{"formula": "glassy AlN", "case": "reaction Al-N + H2S → Al-SH + H-N of one molecule with one Al-N bond, at one 1.87 Å bond picked as typical, with the attacked Al bonded to 4 N, and the leaving N to 3 Al at angles of 110° and 114° to the bond, in the product", "xc": "r2SCAN+rVV10", "remark": "a learned potential made the glass; other bonds change too; the molecule falls apart with no barrier; the attacked bond doesn't fully break", "distance from the attacked Al to the leaving N [Å]": 2.07, "distance from the attacked Al to the molecule's S [Å]": 2.33, "distance from the molecule's S to the transferred H [Å]": 3.68, "distance from the leaving N to the transferred H [Å]": 1.03}